At the optB88-vdW on rev-vdW-DF2 geometries level, an ordered monolayer of the carboxylic acid C12H25NO2 (R-COOH → RCOO* + H*, R = 11-aminoundecyl, H* on a surface anion) on bare (-111) surface of the monoclinic polymorph of HfO<sub>2</sub> (remark: this kind of calculation missed its lab check) shows a grafting density σ with the lower energy per molecule (tested at 2.29 and 4.58) of 2.29 molecules/nm².

According to rev-vdW-DF2, the band of the O-H stretch of OH bonded to Hf (the 3rd highest in wavenumber of 3 such; one mode per cell) at the reacting site after the step O-Hf(C5H5)(OH)2* + H2O → O-Hf(OH)3* + CpH (earlier: HfCp(NMe2)3 binds at O-H and loses NMe2 as HNMe2, then H2O replaces the grafted group's NMe2 with OH, releasing HNMe2 (twice)) on Q³ α-cristobalite SiO<sub>2</sub>(101) surface (4.9 SiOH nm⁻²) (1.6 nm² surface cell) (remark: the product may have lower forms) has an average bond length for the stretching mode of 0.972 angstrom.